Simulation summary

wurtzite-type CoO(0001) surface with a bridging OH coverage of 5.7 nm⁻² (model of the native oxide of Co), bis(ethylcyclopentadienyl)ruthenium adsorbed on a full inhibitor layer of 3-hexyne (bound by hexyne + H* → C6H11*; 2.8 per nm²), 1.40 nm² cell
functional: HSE06-D3(BJ)//r²SCAN+rVV10
remark: not checked against measurements
ΔE_ads for the molecularly adsorbed state (negative = stable): -0.65 eV

bare Mo(110), reaction [C4H9S]* + MoCp2H2 → H* + [C4H9S]MoH(C5H5)2 (MoCp2H2 = bis(cyclopentadienyl)dihydridomolybdenum) at a full inhibitor layer of butanethiol (bound by BuSH → C4H9S* + ½ H2; 5.9 per nm²), 1.54 nm² cell, gas at 10 Pa
functional: transition-state theory on optB88-vdW//r²SCAN+rVV10
remark: not checked against measurements; a higher saddle may lie on the way; from a constrained structure, not a true saddle; the top may be a constrained point on the way into the layer; with estimated vibrations
lg(r_net / s⁻¹) per site, competing pathways excluded, T = 150 °C: -56.6
lg(r_net / s⁻¹) per site, competing pathways excluded, T = 250 °C: -46.0
lg(r_net / s⁻¹) per site, competing pathways excluded, T = 350 °C: -38.8

bare W(110), reaction Al(iBu)3 → C12H26Al* + H* (by C-H scission; Al(iBu)3 = triisobutylaluminium) at a full inhibitor layer of butanethiol (bound by BuSH → C4H9S* + ½ H2; 6.1 per nm²), 1.48 nm² cell, gas at 10 Pa
functional: transition-state theory on r²SCAN+rVV10
remark: not checked against measurements; from a constrained structure, not a true saddle; the final products' energy is unknown; with estimated vibrations
lg(r_net / s⁻¹) per site, competing pathways excluded, T = 150 °C: -53.1
lg(r_net / s⁻¹) per site, competing pathways excluded, T = 250 °C: -43.6
lg(r_net / s⁻¹) per site, competing pathways excluded, T = 350 °C: -37.2

bare Cu(111), reaction [C6H6N]* + SiH(NMe2)3 → NMe2* + [C6H6N]SiH(NMe2)2 (SiH(NMe2)3 = tris(dimethylamino)silane) at a full inhibitor layer of aniline (bound by aniline → C6H6N* + ½ H2; 5.4 per nm²), less one molecule per cell,, 1.48 nm² cell, gas at 10 Pa
functional: transition-state theory on rev-vdW-DF2//r²SCAN+rVV10
remark: not checked against measurements; a lower path may exist; a surface atom is drawn up, over an unknown barrier; an inhibitor lifts off the surface, over an unknown barrier; from a constrained structure, not a true saddle; the final products' energy is unknown; with estimated vibrations
lg(r_net / s⁻¹) per site, competing pathways excluded, T = 150 °C: -46.5
lg(r_net / s⁻¹) per site, competing pathways excluded, T = 250 °C: -38.0
lg(r_net / s⁻¹) per site, competing pathways excluded, T = 350 °C: -32.3

α-cristobalite SiO2(101) with 4.9 single silanols per nm², reaction O-H* + RuCp2 → O-Ru(C5H5)* + CpH (RuCp2 = bis(cyclopentadienyl)ruthenium), 1.63 nm² cell, gas at 10 Pa
functional: transition-state theory on rev-vdW-DF2//r²SCAN+rVV10
remark: this method missed its lab check on sticking probabilities
Arrhenius Ea of the reaction from the adsorbed state at 250 °C: 1.66 eV
lg(k/s⁻¹) for the reaction starting from the adsorbed state, 250 °C: -3.5
base-10 logarithm of the reverse rate coefficient in s⁻¹ at 250 °C: 7.9
log10 of the one-way (forward) rate per site in s⁻¹ at 250 °C, with no reverse reaction: -10.3

TiN(111) ending in a complete oxygen layer at the would-be nitrogen sites, with every third O atom bonded to H, reaction O-H* + Hf(OtBu)4 → O-Hf(OtBu)3* + tBuOH (Hf(OtBu)4 = tetrakis(tert-butoxo)hafnium), 1.62 nm² cell
functional: r²SCAN+rVV10
remark: not checked against measurements
energy of the separated products relative to the separated reactants: -1.58 eV

amorphous HfO2 with 6.7 OH/nm², reaction O-[C3H9Si]* + ZrCp(NMe2)3 → O-Zr(C5H5)(NMe2)2* + [C3H9Si]NMe2 (ZrCp(NMe2)3 = (cyclopentadienyl)tris(dimethylamido)zirconium) at a full inhibitor layer of (dimethylamino)trimethylsilane (bound by SiMe3(NMe2) + H* → SiC3H9* + C2H7N; 2.5 per nm²), less one molecule per cell,, 1.19 nm² cell
functional: rev-vdW-DF2//r²SCAN+rVV10
remark: not checked against measurements; one patch of a glass that a learned potential made
energy of the adsorbed products relative to the separated reactants: -1.24 eV
energy of the separated products relative to the separated reactants: -0.60 eV

amorphous Si3N4 with 4.3 NH2 and 4.3 NH per nm², inhibitor layer of octylphosphonic acid (bound by OctPO3H2 + NH2* → PC8H18O3* + NH3), 1.16 nm² cell
functional: r²SCAN+rVV10
remark: this method missed its lab check on layers' densities and losses; one patch of a glass that a learned potential made; the slab has a lower form
full-layer coverage, until sites run out or further molecules gain over 0.9 eV less than the first: 4.3 molecules per nm²

amorphous Al2O3 with 7.2 OH per nm², reaction O-H* + SiH4 → O-SiH3* + H2, 1.11 nm² cell
functional: optB88-vdW//r²SCAN+rVV10
remark: r2SCAN+rVV10 missed its lab check on barriers; a higher saddle may lie on the way; an unconfirmed saddle; one patch of a glass that a learned potential made; other bonds change too; the slab has a lower form
ETS relative to the separated reactants: 0.39 eV

clean Ru(0001), (cyclopentadienyl)tris(dimethylamido)hafnium adsorbed on a full inhibitor layer of butyl(dimethylamino)dimethylsilane (bound by SiMe2(nBu)(NMe2) → SiC8H20N* + ½ H2; 1.9 per nm²), less one molecule per cell,, 1.57 nm² cell
functional: transition-state theory on rev-vdW-DF2//r²SCAN+rVV10
remark: not checked against measurements; with estimated vibrations
Arrhenius activation energy Ea,des for desorption of the intact molecule, T = 250 °C: 1.72 eV
decadic logarithm of the molecular desorption rate constant in s⁻¹ at 150 °C: 3.4
decadic logarithm of the molecular desorption rate constant in s⁻¹ at 250 °C: 7.3
decadic logarithm of the molecular desorption rate constant in s⁻¹ at 350 °C: 9.9

bare Co(0001), reaction HfCp2Cl2 → C10H9Cl2Hf* + H* (by C-H scission; HfCp2Cl2 = dichlorobis(cyclopentadienyl)hafnium), 0.84 nm² cell
functional: r²SCAN+rVV10
partial charge of the reacting Co atom at the transition state from Bader analysis: 0.11 e
partial charge of the reacting C atom at the transition state from Bader analysis: -0.36 e
partial charge of the reacting H atom at the transition state from Bader analysis: -0.10 e

Ge(100)-(2×1), with one H on each dimer atom, MoO2Cl2 adsorbed, 1.28 nm² cell
functional: transition-state theory on optB88-vdW//r²SCAN+rVV10
remark: not checked against measurements
Arrhenius activation energy Ea,des for desorption of the intact molecule, T = 250 °C: 0.42 eV
decadic logarithm of the molecular desorption rate constant in s⁻¹ at 150 °C: 11.4
decadic logarithm of the molecular desorption rate constant in s⁻¹ at 250 °C: 12.4
decadic logarithm of the molecular desorption rate constant in s⁻¹ at 350 °C: 13.0

hexagonal La2O3(0001) surface with a hydroxyl density of 10.0 OH/nm², reaction O-H* + Hf(NMe2)4 → O-Hf(NMe2)3* + HNMe2 (Hf(NMe2)4 = tetrakis(dimethylamido)hafnium) at a full inhibitor layer of aniline (bound by aniline + OH* → C6H6N* + H2O; 3.3 per nm²), less one molecule per cell,, 1.20 nm² cell, gas at 10 Pa
functional: transition-state theory on optB88-vdW//r²SCAN+rVV10
remark: not checked against measurements; the slab has a lower form; the surface has many forms, and lower ones may exist; with estimated vibrations
lg(k/s⁻¹) for the reaction starting from the adsorbed state, 250 °C: -1.9

amorphous Ta2O5 with 4.7 OH/nm², reaction C2H5O* + H2 → EtOH + H* at a full inhibitor layer of ethanol (bound by EtOH + OH* → C2H5O* + H2O; 4.7 per nm²), 1.27 nm² cell
functional: HSE06-D3(BJ)//r²SCAN+rVV10
remark: r2SCAN+rVV10 missed its lab check on layers' densities and losses; a higher saddle may lie on the way; an unconfirmed saddle; one patch of a glass that a learned potential made; the slab has a lower form
transition-state energy relative to the adsorbed state: 1.22 eV
ETS relative to the separated reactants: 1.11 eV

Ru(0001) (clean) vs. a-SiO2 (4.1 OH nm⁻²), initial uptake of bis(1-dimethylamino-2-propoxo)nickel with no inhibitor, precursor at 10 Pa
functional: transition-state theory on rev-vdW-DF2//r²SCAN+rVV10 (no better than guessing on published processes)
remark: this method missed its lab check on sticking probabilities; first steps on ideal surfaces, not a film's selectivity; one patch of a glass that a learned potential made; the slab has a lower form; this approach missed its lab check on selectivity; uptake on Ru(0001) may be too high
base-10 logarithm of the uptake rate on Ru(0001) relative to SiO2 at 150 °C: 0.0
base-10 logarithm of the uptake rate on Ru(0001) relative to SiO2 at 250 °C: 0.1
base-10 logarithm of the uptake rate on Ru(0001) relative to SiO2 at 350 °C: 0.2

Si0.5Ge0.5(100) terminated with OH on the Si atom and H on the Ge atom of every dimer, on alternate sides of the row, reaction O-H* + MoF6 → O-MoF5* + HF, 1.22 nm² cell
functional: r²SCAN+rVV10
remark: one random arrangement of the alloy
d(Mo–O) of the new bond in the product: 1.83 angstrom